Calculated properties

The ligand transfer F* + SiCl3(CH3) → Cl* + SiFCl2(CH3), which hands Cl to the added Zr atom (originally bonded to 6 F) on β-ZrF4(100) + 1 ZrF4 unit (A = 1.54 nm² per surface cell) was studied in r2SCAN+rVV10, where its Cl-Zr distance at the transition state (a bond that the reaction forms) equals 2.54 Å, its Si-F distance at the transition state (a bond that the reaction forms) equals 1.85 Å, its Si-Cl distance at the transition state (a bond that the reaction breaks) equals 2.38 Å, its F-Zr distance at the transition state (a bond that the reaction breaks) equals 2.10 Å and its lower bound on the transition state's imaginary frequency equals 75 cm-1.